Compound; Space group; Case; Method; Remark; Result; measured
NiCuAl3(11-20) slab; P3m1, #156; 8.2 Å film; PBE; -; surface energy per unit area 1.34 J/m^2; -
rock-salt lead(II) selenide; Fm-3m, #225; V_Pb^{0} center, 32-atom cell; LDA; -; "total magnetization of the cell 0.007 μB; maximum local spin moment 0.001 μB"; -
BiSbSe2Te; R3m, #160; nanosheet, 3 layers; PBE+D3(BJ); -; VBM depth below vacuum 5.24 eV; -
TaMoS2Se2; P3m1, #156; Mo_Ta^{0} center, under -1.5% of biaxial strain in the (0001) plane, 24-atom cell; PBE+D3(BJ); -; N(E) within ~0.4 eV of EF 0.314 states/eV per atom; -
HfZr2S3; R32, #155; -; optB88-vdW; doubtful: it includes the strain energy of another functional's geometry; mixing enthalpy with respect to P-6m2 HfS and P-6m2 ZrS -6.334 meV/atom; -
TiMo; -; slab cut parallel to the (010) plane, about 9 Å thick ({110} on the underlying cubic axes), with Cu for the outermost Ti; LDA; -; N(E) within ~0.2 eV of EF 1.093 states/eV per atom; -
CdTiBr3Cl3; -; nanosheet; HSE03; -; E_vac − E_CBM 5.29 eV; -
Co9S8; I4/mmm; O substituting for S (5-fold site), 1 in 16; PBEsol; -; "length of lattice vector a 6.790 Å; lattice parameter c 9.659 Å; avg. dopant–NN distance (5 neighbors) 2.104 Å; per-atom volume change ΔV/V0 -0.710 %"; -
Ru2GeSi; P21; (100) surface, 4.8 Å film; PBEsol; -; surface energy per unit area 1.98 J/m^2; -
FeCu; P4/mmm, #123; -; PBE; without LO-TO splitting; highest phonon wavenumber at q = 0 (without LO–TO splitting) 307 cm-1; -
diamond cubic silicon; Fd-3m, #227; H_i^{0} center, 32-atom cell, from the pure elements; PBE; -; E_f 1.52 eV; -
cubic SbNa3(1 1 0) slab; -; 10.7 Å film; PBE; -; E_vac − E_CBM 3.04 eV; SbNa3 (P63/mmc): electron affinity 2.1 eV
SiC3; Cc, #9; -; LDA; -; heat of formation 0.64 eV atom⁻¹; -
pyrite-type palladium diantimonide(0 0 1) slab; -; 12.9 Å film; AM05; -; E_vac − EF 4.39 eV; -
tungsten diselenide; P6_3/mmc, #194; Se_W^{0} center, under -1.2% of biaxial strain in the (0001) plane, 24-atom cell, W-rich; PBE+D3(BJ); -; E_f 5.93 eV; -
K5AuAsP; P6_3mc, #186; -; MS2; doubtful: it includes the strain energy of another functional's geometry; mixing enthalpy with respect to P63/mmc K5AuAs2 and P63/mmc K5AuP2 0.279 meV/atom; -